DFT results

formula & symmetry & functional & result \\
\hline
InBAl2N4 & P-42m & PBEsol & density ρ 4.784 g/cm3; average nearest-neighbour interatomic distance 1.771 Å; lattice constant a 4.376 Å; c-axis lattice parameter 4.271 Å; average distance from the B site to its 4 nearest neighbors 1.650 Å \\
Mg2 O6 Si1 Zr1 & No. 146 & PBE & lowest zone-centre optic mode frequency (negative when imaginary) 202.8 cm⁻¹ \\